First-principles data

| Formula | Case | Functional | Remark | Energy penalty for Zn as an interstitial or interstitialcy relative to its most stable state there [eV] |
|---|---|---|---|---|
| Zn diffusion along the coincidence interface of Ru(0001) with O-terminated α-quartz SiO2(0001) | 13:4 coincidence cell, rotation angle 13.9°, SiO2 strained by -0.9% and -0.9% | r²SCAN | this method missed its lab check; an idealized interface; metastable, as the host can rebuild around the defect | 0.00 |